Calculated properties

derived from AMSET without the carriers' screening of phonons (r²SCAN's bands fitted to HSE06's, with spin-orbit coupling), and from the phonons' Boltzmann equation (r²SCAN) gives orthorhombic GaLiTeS (space group I2$_{1}$2$_{1}$2$_{1}$) a figure of merit zT at 600 K and optimal electron doping, with κ$_{l}$ scaled from its 300 K value of 0.164.
r²SCAN with spin-orbit coupling predicts that ZnSnSbAs (space group Cc) has a r²SCAN bandgap E$_{g}$ with SOC of 0.02 eV.
DFT (r2SCAN) predicts that tetragonal TaHf$_{4}$ScGe$_{4}$ (space group P4/m) has a density of 11.08 g/cm³, an energy above the convex hull of competing phases of 39 meV per atom, a cohesive energy E$_{c}$ of 6.01 eV/atom and a D(E$_{F}$) of 0.58 per eV per atom.
r²SCAN, at 300 K with vibrations gives antiperovskite AlSc$_{3}$C (space group Pm$\bar{3}$m) a V(300 K) from r2SCAN with phonon contributions of 18.43 Å³/atom.
r²SCAN+rVV10 gives tetragonal BeZnTe$_{2}$ (space group I$\bar{4}$2d) (temperature: 300) a κ$_{L}$ along the highest-κ direction at room temperature (r2SCAN, BTE) of 17.17 W/(m·K), a Tr(κ$_{L}$)/3 of the isotopically pure material at room temperature (BTE, r2SCAN functional) of 17.73 W/(m·K), a r2SCAN BTE 4ph share of heat-carrying phonon scattering at room temperature of 9.6 %, a phonon mean free path at which the normalized cumulative κ$_{L}$ reaches 0.5 (BTE with r2SCAN, T = 300 K) of 201.8 nm, an aa component of the lattice thermal conductivity tensor at room temperature (BTE with r2SCAN force constants) of 17.17 W/(m·K) and a lattice thermal cond. κ$_{latt}$ ∥ b (T = 300 K, r2SCAN, Boltzmann eq.) of 17.17 W/(m·K).
r²SCAN+U predicts that the (11-3) surface of Ca2CrNbO6 (space group P21/c) has a specific surface energy of 1.50 J/m2.
Boltzmann equation in the hybrid HSE06 gives monoclinic Ni$_{3}$LiO$_{4}$ (space group C2/m) (remark: without scattering by spins) a highest-to-lowest directional ratio of lattice thermal conductivity κ$_{l}$ at room temperature obtained by solving the BTE with HSE06 of 1.39, a κ$_{L}$ along the lowest-κ direction at room temperature (HSE06, BTE) of 8.09 W/(m·K) and an average lattice thermal conductivity at room temperature (HSE06) of 9.94 W/(m·K).
DFT (r2SCAN) predicts that monoclinic ZrHf$_{2}$C$_{2}$ (space group C2/m) has a density of 10.33 g/cm³, an energy above the convex hull of competing phases of -1 meV per atom, a cohesive energy E$_{c}$ of 7.68 eV/atom and a D(E$_{F}$) of 0.35 per eV per atom.
DFT (r2SCAN) predicts that orthorhombic Zn$_{2}$CuSr$_{3}$ (space group Pnma) has a shear elastic modulus of 11 GPa and an elastic modulus of 28 GPa.
Meep, on r²SCAN gives tetragonal Au$_{3}$Pd$_{4}$Mn (space group I4/mmm) an extinction ratio of the wire-grid polariser at a wavelength of 193 nm of 13.4 dB and a WGP transmission T (λ = 193 nm) of 24 %.
r²SCAN+D4 gives rhombohedral Y$_{2}$SeCl$_{2}$ (0001) (space group R$\bar{3}$m) a specific surface energy of 0.08 J/m2.
DFT (r2SCAN) predicts that orthorhombic ZnY$_{3}$S$_{2}$ (space group Immm) has a computed VBM–CBM gap of 0.00 eV.